First-principles data

| Compound | Space group | System | Functional | Remark | Result |
|---|---|---|---|---|---|
| ordered CdTe0.2S0.8 | No. 156 | - | r2SCAN+rVV10 | - | crystal density 5.07 g/cc; decomposition energy (negative if stable) 31 meV atom⁻¹; crystal binding energy relative to isolated atoms 2.85 eV atom⁻¹ |
| VFeSb | P63/mmc | - | OFR2 | - | maximum local magnetic moment 1.45 Bohr magnetons; μ_0M_s 0.00 T; abs(P(E_F)) 0.00 %; energy advantage of parallel spin alignment over the best alternative arrangement -14 meV per magnetic atom |
| beta-Si3N4 | - | - | r2SCAN meta-GGA | - | magnetic moment 0.00 μB per atom |
| Sm3GaO6 | Cmc21 | (221) surface | r2SCAN meta-GGA | may be polar | surface energy 1.21 J/m² |
| ScPdBi | P63/mmc | - | r2SCAN meta-GGA | - | ΔE_f -0.60 eV atom⁻¹ |
| O'3-NaNiO2 | C2/m | double counting: following, bands: r2scan, kelvin: 600 | r2SCAN+DMFT at 600 K, paramagnetic | - | DMFT long-time local moment along one axis in the paramagnetic state, maximum over sites 0.98 Bohr magnetons |
| Ca3Mo2O7 | No. 9 | - | r2SCAN+U | - | stabilisation energy of the lowest-energy order found (collinear or non-collinear) with respect to the candidate's own magnetic order 0.0 meV per magnetic atom; energy gain of noncollinear order at fixed geometry 0.0 meV per magnetic atom; E(lowest collinear) − E(noncollinear) 0.0 meV per magnetic atom; E(lowest coplanar or collinear) − E(noncoplanar) 0.0 meV per magnetic atom; stabilization energy of the lowest collinear or noncollinear state relative to the ferromagnet 39.1 meV per magnetic atom; net magnetization after relaxing the spin orientations 0.00 T |
| HfTa3Ga2 | No. 42 | (113) surface plane | r2SCAN meta-GGA | - | surface energy 2.49 J/m² |
| half-Heusler ScPtSb | - | - | r2SCAN+rVV10 | - | ΔE_f -1.29 eV atom⁻¹ |
| Sr5P2O2 | No. 123 | - | r2SCAN+rVV10 | - | crystal density 3.98 g/cc; decomposition energy (negative if stable) 71 meV atom⁻¹; crystal binding energy relative to isolated atoms 4.51 eV atom⁻¹ |
| Sr3VO6 | No. 2 | - | r2SCAN meta-GGA | - | ΔE_f -2.70 eV atom⁻¹ |
| Na2ZrBr6 | No. 148 | - | r2SCAN+rVV10 | - | magnetic moment 0.00 μB per atom |
| glaserite-type K1.5Na0.5SeO4 | No. 164 | - | r2SCAN meta-GGA | - | crystal density 3.20 g/cc; decomposition energy (negative if stable) -6 meV atom⁻¹; crystal binding energy relative to isolated atoms 3.78 eV atom⁻¹ |
| Heusler ScCu2Al | - | - | r2SCAN meta-GGA | - | magnetic moment 0.00 μB per atom |
| ordered Ta0.5Nb0.5O2 | No. 12 | - | HSE06 hybrid DFT | - | computed band gap 0.84 eV |
| MgInAlTe4 | No. 82 | - | r2SCAN+rVV10 | - | volume 33.4 Å³/atom |